Computed values

According to r2SCAN, the (112̄6) symmetric tilt grain boundary about the [11̄00] axis in hcp Ru has a nearest-neighbour Ru–Ru spacing (minimum) of 2.44 Å.